tetragonal Cs<sub>2</sub>MgMnF<sub>6</sub> (cesium magnesium manganese fluoride) (P4/mmm)
functional: DFT-HSE06
total magnetic moment per atom: 0.50 μB/atom

hexagonal intermetallic CoNi<sub>3</sub> (P-6m2)
functional: DFT-HSE06
remark: doubtful: the cells may be in different spin or electronic states, so their differences needn't come from the stated change
total magnetic moment per atom: 1.11 μB/atom
experiment: Co0.25Ni0.75 (alloy, fcc, Fm-3m): saturation moment per atom 0.876 μB (298 K)

monoclinic intermetallic Co<sub>2</sub>Pt<sub>2</sub>Ni<sub>3</sub> (Cm)
functional: DFT-PBEsol
total magnetic moment per atom: 0.84 μB/atom

CrPt5 (P4/mmm), (101) surface, 10.6 Å film
functional: DFT-PBEsol
remark: doubtful: the cells may be in different spin or electronic states, so their differences needn't come from the stated change
total magnetic moment per atom: 0.02 μB/atom

(001)-oriented orthorhombic intermetallic Mn<sub>5</sub>Ga<sub>6</sub> surface (Immm), t<sub>film</sub> = 5.9 Å
functional: DFT-r2SCAN
total magnetic moment per atom: 1.70 μB/atom

triclinic VMnS<sub>4</sub> (vanadium manganese sulfide) (P-1)
functional: vdW-DF-cx
total magnetic moment per atom: 0.63 μB/atom

Cu2IrBr6 (R-3)
functional: DFT (LDA)
total magnetic moment per atom: 0.09 μB/atom

YMn2GeSi (I4mm), (100) surface, 7.7 Å film
functional: DFT (LDA)
total magnetic moment per atom: 0.75 μB/atom

HfMoO4 (Cmmm), (100) surface, 13.4 Å film
functional: DFT-HSE06
total magnetic moment per atom: 0.33 μB/atom

monoclinic TlCuBiCl<sub>6</sub> (thallium copper bismuth chloride) (C2), (100) facet, t<sub>film</sub> = 13.8 Å
functional: DFT-HSE06
total magnetic moment per atom: 0.11 μB/atom

GdPdSb (gadolinium palladium antimonide), (10-10) surface slab, roughly 8 Å in thickness, outermost Pd sites occupied by Pt
functional: DFT-PBEsol
total magnetic moment per atom: 2.38 μB/atom

rhombohedral AgCuF<sub>6</sub> (silver copper fluoride) (R-3), (11-20) facet, t<sub>film</sub> = 10.5 Å
functional: DFT-PBEsol
total magnetic moment per atom: 0.02 μB/atom